GFN1-xTB (tight binding) gives Ga4Al3InAs6Bi2 [Cm] a volume of 26.1 Å³ per atom.